Calculated properties

compound & space group & method & remark & result \\
\hline
Fm-3m Fe3Si(100) on P4/mmm FePt(001) & - & r²SCAN+rVV10 & - & work of separation 5.77 J/m2; minimum interfacial distance 2.45 angstrom; contact potential Vc -0.0562 eV \\
Al0.625Ga0.375As/GaAs heterojunction, (001) orientation, at the in-plane lattice constant of GaAs & - & HSE06 + SOC & - & conduction-band edge of GaAs above that of Al0.625Ga0.375As -0.289 eV; valence-band edge of Al0.625Ga0.375As above that of GaAs -0.361 eV; calculated band gap of Al0.625Ga0.375As 1.95 eV; calculated band gap of GaAs 1.30 eV \\
Ag (100)/Ca4As2O (001) junction & - & r²SCAN+rVV10 & this method failed a lab check: work of separation & work of separation 1.04 J/m2 \\
Mg (0001)/SrZn2As2 (0001) junction & - & r²SCAN+rVV10 & - & minimum interfacial distance 2.68 angstrom; interface dipole potential step ΔV -0.491 eV \\
InAl2P3 & Imm2, orthorhombic & an estimate of the branch point (r²SCAN+rVV10) & - & E_CNL − EV 0.73 eV \\
K3P (10-10)/MgAl2O4 (111) junction & - & r²SCAN+rVV10 & - & work of separation 2.21 J/m2; minimum interfacial distance 2.31 angstrom; interface dipole potential step ΔV 0.561 eV \\
P-3m1 HfSe2(0001) on P213 FeSi(100) & - & r²SCAN+rVV10 with HSE06 band edges & - & valence-band edge of HfSe2 above that of FeSi 0.0853 eV; conduction-band edge of HfSe2 above that of FeSi -0.371 eV \\
GaAs (001) covered by Ti5Ge3 & - & r²SCAN & - & interfacial energy per unit area (γ_int) 0.367 J/m2 \\
La2O2Te (103)/TlCl (110) junction & - & r²SCAN+rVV10 & - & work of separation 0.645 J/m2; minimum interfacial distance 2.62 angstrom; interface dipole potential step ΔV -0.0713 eV \\
Pm-3m YbHg(100) on I41/a SrMoO4(001) & - & r²SCAN+rVV10 & this method failed a lab check: work of separation & work of separation 1.55 J/m2 \\
cubic La (111)/cubic TaN (100) junction & - & r²SCAN+rVV10 & - & work of separation 2.56 J/m2; minimum interfacial distance 2.33 angstrom; contact potential Vc 0.312 eV \\
a-SiO2/a-HfO2 heterostructure with a ternary oxide interlayer of 50 cation% Li and 50 cation% Ra & - & r²SCAN & a learned potential made the glass & gate threshold voltage shift -1.61 V; increase in stack thickness 2.34 angstrom; excess energy per cation over the crystalline oxide -1.10 eV \\